Computed values

* LaRuGa [Pnma]: DFT-r2SCAN states at the Fermi level per eV per atom of its element (La 5d) 0.45, states at the Fermi level per eV per atom of its element (La 4f) 0.075, states at the Fermi level per eV per atom of its element (Ru 4d) 0.61, states at the Fermi level per eV per atom of its element (Ga 4s) 0.056, states at the Fermi level per eV per atom of its element (Ga 4p) 0.32
* Mg2Pt5B [I4mm]: DFT-r2SCAN states at the Fermi level per eV per atom of its element (Pt 5d) 0.41, states at the Fermi level per eV per atom of its element (B 2p) 0.15